DFT results

| crystal | case | functional | remark | result |
|---|---|---|---|---|
| perovskite SrHfO3 with 1 Sr replaced by Zn in a supercell of 8 formula units | at zero stress, Pm phase, pseudocubic a ≤ b ≤ c | r²SCAN+rVV10 | not checked against measurements; includes local shifts around the defects | mean polar displacement of Hf along a 0.021 Å; mean polar displacement of Hf along b 0.046 Å; mean polar displacement of Hf along c 0.000 Å; ionic polarization from formal charges 12.6 μC/cm² |
| perovskite (SrHfO3)_8 cell with Bi occupying 1 and Li occupying 1 of the Sr positions | cell relaxed to zero stress, most favorable configuration found, in space group Pm, pseudocubic coordinate system with a ≤ b ≤ c | DFT-PBEsol | not checked against measurements; includes local shifts around the defects | mean polar displacement of Hf along a 0.054 Å; mean polar displacement of Hf along b 0.033 Å; mean polar displacement of Hf along c 0.000 Å |